{"compound": "substitutional In on an Si site near the amorphous SiO2/amorphous InGaZnO4 interface", "system": "0.3 Å into the amorphous SiO2 from interface 2, at a site bonded to 4 O", "method": "TASK", "remark": "one site in one model; one charge is only metastable; involves a charge at which the stack's own anions bond to each other; the same calculation in HSE06 missed its lab check", "trap energy ET − EV for the +1/0 transition, with respect to the a-InGaZnO4 valence band [eV]": -0.95}